Calculated properties

| Crystal | Symmetry | Case | Theory | Remark | Result |
|---|---|---|---|---|---|
| (010) ordered Zr0.5Ti0.5Si surface | #26 | film thickness 15.5 Å | GGA-PBE | - | mean nearest-neighbor separation 2.533 Å; distance between the top and bottom atomic planes of the slab 14.50 Å; minimum distance between any two atoms 2.387 Å |
| (010) SrSO3 surface | #11 | film thickness 10.5 Å | GGA-PBEsol | - | mean nearest-neighbor separation 1.733 Å; distance between the top and bottom atomic planes of the slab 10.08 Å; minimum distance between any two atoms 1.514 Å |
| (100) ordered Zr0.5Ti0.5O2 surface | #12 | film thickness 15.6 Å | GGA-PBE | - | mean nearest-neighbor separation 1.950 Å; distance between the top and bottom atomic planes of the slab 13.89 Å; minimum distance between any two atoms 1.807 Å |
| Fe3NiS4 | - | sheet | GGA-PBE | doubtful | mean nearest-neighbor separation 2.169 Å; vertical distance between the top and bottom atoms 2.495 Å; unit-cell edge length a 5.093 Å; mean Fe–neighbor distance (4 nearest neighbors) 2.176 Å; mean Ni–neighbor distance (4 nearest neighbors) 2.235 Å |
| (0001) AlSr3N3 surface | #176 | film thickness 5.3 Å | GGA-PBEsol | - | mean nearest-neighbor separation 2.149 Å; distance between the top and bottom atomic planes of the slab 2.724 Å; minimum distance between any two atoms 1.869 Å |
| (111) Cu2Ni surface | #225 | film thickness 12.7 Å | GGA-PBE | - | mean nearest-neighbor separation 2.348 Å; distance between the top and bottom atomic planes of the slab 10.47 Å; minimum distance between any two atoms 2.281 Å |
| (11-20) AuPt surface | #187 | film thickness 9.7 Å | GGA-PBEsol | - | mean nearest-neighbor separation 2.686 Å; distance between the top and bottom atomic planes of the slab 8.505 Å; minimum distance between any two atoms 2.609 Å |
| Ge3C | P-6m2 | (11-20) surface, 5.4 Å film | GGA-PBEsol | - | mean nearest-neighbor separation 2.086 Å; distance between the top and bottom atomic planes of the slab 4.686 Å; minimum distance between any two atoms 1.345 Å |
| (111) L12-ordered PtFe3 surface | - | film thickness 8.5 Å | GGA-PBEsol | - | mean nearest-neighbor separation 2.566 Å; distance between the top and bottom atomic planes of the slab 6.367 Å; minimum distance between any two atoms 2.540 Å |
| CuGa2 | - | (110) slab, approximately 10 Å thick, with Pt on the outermost Ga sites | GGA-PBEsol | - | mean nearest-neighbor separation 2.450 Å; vertical distance between the top and bottom atoms 8.586 Å; nearest-neighbour separation between a substitutional atom and the host film 2.479 Å |
| (110) Ir2LaAs2 surface | #129 | film thickness 8.7 Å | GGA-PBE | - | mean nearest-neighbor separation 2.592 Å; distance between the top and bottom atomic planes of the slab 7.052 Å; minimum distance between any two atoms 2.433 Å |
| ZrPtSi | Pnma | (001) surface, 3.8 Å film | GGA-PBEsol | - | mean nearest-neighbor separation 2.471 Å; distance between the top and bottom atomic planes of the slab 2.197 Å; minimum distance between any two atoms 2.338 Å |
| (11-20) CuCo surface | #166 | film thickness 6.2 Å | GGA-PBE | - | mean nearest-neighbor separation 2.412 Å; distance between the top and bottom atomic planes of the slab 5.016 Å; minimum distance between any two atoms 2.317 Å |
| (11-20) wurtzite BN surface | - | film thickness 5.1 Å | GGA-PBEsol | - | mean nearest-neighbor separation 1.463 Å; distance between the top and bottom atomic planes of the slab 3.717 Å; minimum distance between any two atoms 1.416 Å |
| (11-20) YRbS2 surface | #166 | film thickness 8.2 Å | r²SCAN | - | mean nearest-neighbor separation 2.806 Å; distance between the top and bottom atomic planes of the slab 6.718 Å; minimum distance between any two atoms 2.587 Å |
| Sc3Y2N5 | I4/mmm | (110) surface, 7.1 Å film | GGA-PBE | - | mean nearest-neighbor separation 2.239 Å; distance between the top and bottom atomic planes of the slab 4.843 Å; minimum distance between any two atoms 2.152 Å |